Computed values

PET-OMAD-S (machine-learned potential) predicts that neutral V_Sc (14-fold site) in Sn2Sc5Sb (I4/mcm) (32-atom simulation cell, with respect to the elemental phases) has a defect formation enthalpy ΔHf of 1.87 eV. r²SCAN gives neutral Li_i in Ti2WHfO8 (C2/m) (36-atom simulation cell, with respect to the elemental phases) (remark: doubtful) a defect formation enthalpy ΔHf of -0.74 eV.